Au₅Pt₃Sr₈As₈ (space group No. 38) by PBE => mean distance from Au to its 3 nearest neighbours 2.588 Å